Ca1 Ge1 O5 Si1 [C2/c]
functional: r2SCAN meta-GGA
formation energy: -2.7 eV per atom